Computed values

Task: estimate the r²SCAN result for CaPd$_{3}$P (space group P4/nmm).
Answer: theoretical VBM–CBM gap 0.00 eV